GFN1-xTB (tight binding) gives GaAlAsP (I2_12_12_1, no. 24) a bulk modulus B of 65 GPa.

PET-OMat-S (machine-learned potential) predicts that MnCoB4 (Pmm2, no. 25) has a bulk modulus B of 276 GPa.

PBEsol gives KNa4Ba (P-6m2, no. 187) a bulk modulus B of 8 GPa.

PET-OMat-S (machine-learned potential) predicts that 2H-AlP has a bulk modulus B of 83 GPa. Experiment gives AlP (F-43m) a bulk modulus of 95 GPa.

MEAM (force field) predicts that MnCoNi2 (Pmmm) has a bulk modulus B of 182 GPa.

SevenNet-0 (machine-learned potential) gives CoRh2Al3 (P-3m1, no. 164) a bulk modulus B of 182 GPa.

MACE-MPA-0 (machine-learned potential) gives CoPdGe2 (P21) a bulk modulus B of 96 GPa.

PBE predicts that Li2MgHg (P4/mmm, no. 123) has a bulk modulus B of 30 GPa.